Calculated properties

Q: What does DFT-HSE06 give for Na$_{3}$Ca$_{2}$BiO$_{6}$ (Fddd)?
A: The computed E$_{g}$^dir is 3.36 eV and the computed energy gap including spin-orbit interaction is 3.37 eV.

Task: estimate the DFT-HSE06 result for Sc2S3-type Lu$_{2}$Se$_{3}$.
Answer: computed E$_{g}$^dir 2.09 eV and computed energy gap including spin-orbit interaction 1.89 eV

Task: estimate the DFT-HSE06 result for SrSiF$_{6}$ (R$\bar{3}$m).
Answer: computed E$_{g}$^dir 10.20 eV

Task: estimate the DFT-HSE06 result for TiSi$_{2}$O$_{6}$ (C2/c).
Answer: computed E$_{g}$^dir 5.26 eV

Task: estimate the DFT-r2SCAN result for CaTi2O5 (Pmmn).
Answer: computed E$_{g}$^dir 3.53 eV

Q: What does DFT-HSE06 give for C40 CrSi$_{2}$?
A: The computed E$_{g}$^dir is 1.61 eV.
Experimentally, it has a smallest direct gap of 0.67 eV (optical absorption).

Task: estimate the DFT-HSE06 result for Ag$_{3}$AsS$_{4}$ (Pmn2$_{1}$).
Answer: computed E$_{g}$^dir 1.65 eV, computed energy gap including spin-orbit interaction 1.64 eV, mass density 4.74 g/cm^3 and decomposition energy (negative if stable) -10 meV/atom

Task: estimate the DFT-r2SCAN result for ZnBe$_{2}$Se$_{3}$ (Cc).
Answer: computed E$_{g}$^dir 3.40 eV

Q: What does HSE06+D3 give for AgCuZnSiTe$_{4}$ (I$\bar{4}$)?
A: The computed E$_{g}$^dir is 1.86 eV, the computed energy gap including spin-orbit interaction is 1.57 eV, the mass density is 5.98 g/cm^3 and the decomposition energy (negative if stable) is -5 meV/atom.

Q: What does DFT-HSE06 give for ScOI (Pmmn)?
A: The computed E$_{g}$^dir is 3.36 eV.

Task: estimate the DFT-HSE06 result for Cs3As2Br9 (P-3m1).
Answer: computed E$_{g}$^dir 2.55 eV and computed energy gap including spin-orbit interaction 2.50 eV

Q: What does DFT-HSE06 give for BiGa2Se4 (P4/nnc)?
A: The computed E$_{g}$^dir is 2.86 eV and the computed energy gap including spin-orbit interaction is 2.00 eV.

Q: What does DFT-HSE06 give for ordered Mg$_{0.2}$Zn$_{0.8}$S (I$\bar{4}$)?
A: The computed E$_{g}$^dir is 3.59 eV.

Task: estimate the DFT-HSE06 result for NaZn$_{2}$InTe$_{4}$ (I$\bar{4}$2m).
Answer: computed E$_{g}$^dir 1.92 eV

Q: What does DFT-HSE06 give for AgInTe2 (I-42d)?
A: The computed E$_{g}$^dir is 0.96 eV.
As measured, it has a smallest direct gap of 1.12 eV (300 K, absorption).

Q: What does DFT-HSE06 give for Sr$_{11}$(CN$_{2}$)$_{2}$N$_{6}$ (P4$_{2}$/mnm)?
A: The computed E$_{g}$^dir is 1.40 eV, the computed energy gap including spin-orbit interaction is 1.40 eV, the mass density is 4.10 g/cm^3 and the decomposition energy (negative if stable) is 7 meV/atom.